DFT results

r²SCAN predicts that monoclinic AsPV (C2/m, monoclinic) has a volume of 15 A^3/atom.